First-principles data

## Co2PtCu5 (Cmmm, No. 65), point defect Mn_{Co} (next to 2 Co and 10 Cu), 1/8 substitution
HSE06 results
substitution energy: 0.0 eV